Compound	Case	Functional	Remark	Mean Br-Ti ICOHP (added Br bonded to 1 Ti) [eV]	Mean Br-Ti bond order ICOBI (added Br bonded to 1 Ti)
anatase TiO2(001) following replacement of oxygen by bromine on the bare surface, 5.5 O/nm² removed and 2 Br added per O	1.28 nm^2 surface supercell	r2SCAN+rVV10	a rebuilt layer, which a real surface needn't reach; from a provisional projection; the starting surface has a lower form	-4.47	1.08